- vitreous Si2N2O, reaction Si-O + HCl → Si-Cl + H-O of one molecule with one Si-O bond, avg. over 3 typical bond sites: PBE0-D3(BJ) on r2SCAN+rVV10 geometries (remark: the same calculation in r2SCAN+rVV10 missed its lab check on reaction energies; a learned potential made the glass; many such bonds gave no path; at some sites the attacked bond doesn't fully break) reaction energy relative to the gas-phase molecule and the pristine glass (negative = exothermic) 1.28 eV
- *CH3N(CH3)CH2C → *CH3N(CH3)CHC + *H on the Al/Ni-terminated NiAl(110) facet: r2SCAN+rVV10//rev-vdW-DF2 (remark: not checked against measurements) ΔE of reaction with adsorbates at infinite separation -0.13 eV
- reaction between surface-bound Zn(C2H5) and H that leaves Zn and C2H6 adsorbed on the (0001) plane of ruthenium: RPBE//rev-vdW-DF2 (remark: this method puts whole depositions too far uphill) ΔE of reaction with adsorbates at infinite separation 0.08 eV
- Si(111) with one H on each top Si atom, etch step (*Si)SiBr3 → *SiBr + SiBr2(g) (SiBr2 leaving), 1.15 nm² surface cell: rev-vdW-DF2//r2SCAN+rVV10 (remark: not checked against measurements) reaction energy excluding product desorption 1.18 eV
- reaction MoO(EtCp)* → Mo(EtCp)* + O* on Mo(110): RPBE//rev-vdW-DF2 (remark: this method puts whole depositions too far uphill) ΔE of reaction with adsorbates at infinite separation 0.25 eV
- the reaction SiBr2N(CH3)2* → N(CH3)2* + SiBr2* on Si-terminated C54-TiSi2(111): rev-vdW-DF2 (remark: not checked against measurements) ΔE of reaction with adsorbates at infinite separation 0.32 eV
- the reaction cyclo[C(CH2CH3)(SiCl3)CHCHCHCH]* → (EtCp)* + SiCl3* on Ni/Si-terminated NiSi(010) (axes b < a < c): r2SCAN+rVV10//rev-vdW-DF2 (remark: not checked against measurements) ΔE of reaction with adsorbates at infinite separation -0.96 eV
- OH-terminated amorphous SiO2 (4.1 OH nm⁻²), reaction O-H* + Ru(tmm)(CO)3 → O-Ru(CO)3(tmm·H)* (Ru(tmm)(CO)3 = tricarbonyl(trimethylenemethane)ruthenium) at a full inhibitor layer of benzotriazole (bound by benzotriazole + OH* → C6H4N3* + H2O; 2.1 per nm²), less one molecule per cell,, 1.45 nm² supercell: r2SCAN+rVV10 (remark: not checked against measurements; one patch of a glass that a learned potential made; the reference layer relaxed to a lower form; the slab has a lower form) ΔE_rxn (separated reactants → adsorbed products) -0.75 eV
- *AlCl3 → *AlCl2 + *Cl on the Al/Ir-terminated IrAl(110) facet: rev-vdW-DF2 (remark: this method puts whole depositions too far uphill) ΔE of reaction with adsorbates at infinite separation -0.02 eV
- clean W(110), reaction SiH2(NEt2)2 → SiH2(NEt2)* + NEt2* (SiH2(NEt2)2 = bis(diethylamino)silane), 1.13 nm² supercell: rev-vdW-DF2//r2SCAN+rVV10 (remark: not checked against measurements) ΔE_rxn (separated reactants → adsorbed products) -3.25 eV
- reaction cyclo[C(CH2CH3)CH2CH2CHCH]* → EtCpH* + H* on Ir(211), EtCpH: 1-ethylcyclopentadiene: RPBE//rev-vdW-DF2 (remark: not checked against measurements) ΔE of reaction with adsorbates at infinite separation -0.65 eV
- the reaction dmap* → CH3N(CH3)CH2CH(CH2)O* + H* on Al-terminated θ-CuAl2(001), dmap: 1-dimethylamino-2-propoxide: RPBE//rev-vdW-DF2 (remark: not checked against measurements; the surface itself rearranges) ΔE of reaction with adsorbates at infinite separation 0.32 eV